KBiSe2 (R-3m) by HSE06 with spin-orbit coupling where it matters, averaged at 300 K → direction-averaged hole mass from HSE06 1.44 m0
TiSnO<sub>3</sub> (R3m, No. 160) by HSE06 with spin-orbit coupling where it matters, averaged at 300 K → direction-averaged hole mass from HSE06 0.66 m0
Ba<sub>3</sub>Mg<sub>4</sub>Cd<sub>2</sub>As<sub>6</sub> (I4/mmm, No. 139), carriers: both by HSE06 with spin-orbit coupling where it matters, averaged at 300 K, over all directions → direction-averaged hole mass from HSE06 0.55 m0
InI (Fm-3m) by HSE06 with spin-orbit coupling where it matters, averaged at 300 K → direction-averaged hole mass from HSE06 0.24 m0
WMoS<sub>4</sub> (P-6m2, No. 187) by HSE06 with spin-orbit coupling where it matters, averaged at 300 K, over all directions → direction-averaged hole mass from HSE06 0.67 m0
RhSCl (P6<sub>3</sub>mc, No. 186) by HSE06 with spin-orbit coupling where it matters, averaged at 300 K, over all directions → direction-averaged hole mass from HSE06 2.59 m0
rock-salt lanthanum mononitride (Fm-3m, No. 225) by HSE06 with spin-orbit coupling where it matters, averaged at 300 K → direction-averaged hole mass from HSE06 0.61 m0
Ag<sub>4</sub>MoO<sub>4</sub> (I-4, No. 82), carriers: holes by HSE06 with spin-orbit coupling where it matters, averaged at 300 K, over all directions → direction-averaged hole mass from HSE06 0.22 m0